r2SCAN shifted to the HSE06 gap run on cubic Ba2RhNbO6 [Fm-3m, #225] finished: direct absorption edge (α = 10 μm⁻¹) = 4.25 eV, α_dir(589 nm) = 0.00 per μm, ideal solar cell efficiency for a 0.5 μm thick absorber with direct absorption only = 2.8 %
r²SCAN run on cubic Ba2OsO6 [Fm-3m, #225] finished: average volume per atom = 15 Å³ per atom
r2SCAN + SOC run on RbSO3F [Pnma] finished: valence-band spin splitting = 0.00 meV, valence-band spin-splitting constant = 0.00 eV Å, spin-orbit-induced spin splitting in the conduction band = 0.00 meV, spin-splitting strength α in the conduction band = 0.00 eV Å
r²SCAN run on tetragonal Mg6ZnIn [P4/mmm, #123] finished: absorption cross section per unit volume of a small sphere in water from 400 to 700 nm = 6.9 μm²/μm³, absorption cross section per unit volume of a small sphere in water from 700 to 1350 nm = 1.4 μm²/μm³
HSE run on monoclinic InUBr5 [C2/c, #15] finished: size of the largest magnetic moment inside any uranium atomic sphere = 1.94 μ_B
r2SCAN+U+rVV10 run on monoclinic V(SO4)2 [C2/m, #12] finished: spin splitting between the valence band edges = 0.16 eV, onset of opposite-spin states above the bottom of the conduction band = 0.98 eV
r²SCAN run on CsCN3O6 [P21/c] finished: theoretical direct gap Eg^dir = 2.56 eV
r2SCAN+rVV10 shifted to the HSE06 gap run on orthorhombic BaSrMgAsP [Cmc2_1, #36] finished: refractive index at 589 nm for light polarized along a = 3.23, n (E ∥ b, λ = 589 nm) = 3.22, refractive index along the c axis at 589 nm = 3.22